{"formula": "AgGaSr₂", "sg": "P2₁/m, monoclinic", "xc": "optB88-vdW", "density of states within about 0.4 eV of the Fermi level [states/eV per atom]": 0.719}